crystal	symmetry	system	functional	remark	result
Co2NiGe6	Immm	-	r2SCAN	-	bulk modulus B_0 135 GPa
As2S9(310) surface	I213	-	r²SCAN+rVV10	perhaps lowered by a distortion	surface energy σ 0.08 J m⁻²
Ti3MoGa4	I4/mmm	-	PBEsol	-	shear modulus 66 GPa; E-modulus 172 GPa
Sc4Zr6C8SCl3	P-3m1	-	r2SCAN	-	V/N 15.5 Å³/atom
KSc6Zr2N9	P-3m1	He in an interstitial position	r2SCAN	in a cell of 54 atoms	binding energy (BE) of one additional He atom -1.20 eV; change in cell volume induced by one extra helium atom 3.5 Å³
Hf16C15	R-3m	-	r2SCAN	-	ρ 12.60 g/cm³; E_compound − E_competing phases 4 meV/atom; energy of cohesion 8.03 eV per atom; electronic density of states at the Fermi level N(E_F) 0.16 per eV per atom
AgAl4O7	C2/m	compare: mixture	RPBE	-	V_0 (RPBE) 11.07 Å³/atom; ΔE_f (RPBE) -2.284 eV per atom
MgIn2Se2S2	Imma	-	r²SCAN+rVV10	-	enthalpy of formation -0.96 eV per atom
orthorhombic perovskite yttrium scandate	-	-	r2SCAN	without LO-TO splitting	highest-frequency Γ mode without LO–TO splitting 663 cm⁻¹
CsTl3F4	Pm	-	DD-RSH-CAM with spin-orbit coupling	-	calculated VBM–CBM gap 4.16 eV
CdAl12Sn5O24	Pm	-	r²SCANh	-	enthalpy of formation -2.68 eV per atom
LiNi16IrO18	Cm	-	r²SCAN+U	-	shear modulus 97 GPa; E-modulus 251 GPa
Mn2Ni3Ga	I4/mmm	-	r2SCAN	-	enthalpy of formation -0.34 eV per atom
Ti2TaAu2N2	R-3m	-	r2SCAN	-	enthalpy of formation -1.03 eV per atom
Bi2Al4O9(010) surface	Pbam	-	r2SCAN	-	VBM depth below vacuum 5.88 eV
Zn6Ga5SbSe16	P-4	Ag in an interstitial position	r²SCAN+rVV10	-	change in cell volume induced by one extra silver atom 29.8 Å³; change in total magnetization of the cell upon insertion of one Ag atom 0.86 Bohr magnetons
Mo2AlSi	Cmcm	-	r2SCAN	-	V/N 14.8 Å³/atom
ordered In0.2Ga0.8As0.9P0.1	P1	-	r²SCAN+rVV10	-	bulk modulus B_0 73 GPa
Sr3PtZr2O9	P21/c	-	HSE06	-	calculated minimum direct band gap 4.05 eV
NaAg2Mg2Ga3S8	P2	-	HSE06	-	V/N 22.5 Å³/atom
Y2PdSn6(130) surface	Cmmm	-	r2SCAN	-	work function φ 4.34 eV
ZnTeO4	P2/c	-	PBEsol	-	ρ 6.36 g/cm³; E_compound − E_competing phases -18 meV/atom
Rh2Mo3O12	C2/c	-	r²SCAN+U	-	magnetic moment per atom 0.00 μB per atom
BiNb2S4	Imm2	-	r²SCAN+rVV10	-	V/N 21.1 Å³/atom
La4Ga2O	I4/mmm	(112) surface	r2SCAN	-	surface energy σ 0.80 J m⁻²
GdSb8(BF4)7F36	Pm	(100) surface	r²SCAN+rVV10	-	surface energy σ 0.11 J m⁻²
Ti3Ni	Pm-3n	-	r2SCAN	-	enthalpy of formation -0.18 eV per atom
BeGaB3O7(010) surface	P21/m	-	r2SCAN	-	VBM depth below vacuum 7.72 eV
VO[BO2F(OH)]	P-1	-	r²SCAN+U+rVV10	-	ρ 2.64 g/cm³; E_compound − E_competing phases 82 meV/atom
TaWTe4	Pmn21	-	r²SCAN+rVV10	-	V/N 26.1 Å³/atom
Na3VSe4	P21/c	-	HSE06	-	calculated VBM–CBM gap 1.84 eV
Cu2MgSiTe4	Pmn21	-	r²SCAN+rVV10	-	enthalpy of formation -0.26 eV per atom